{"formula": "reaction Ti(N(CH3)2)3Cp(g) + 2 SiH2I2(g) → TiSi2(s) + CpH(g) + 3 CH3NCH2(g) + H2(g) + 4 HI(g)", "xc": "CCSD(T) with measured sublimation enthalpies and rev-vdW-DF2's formation energy of the solid", "Δ_rH(298 K) [eV]": 5.88}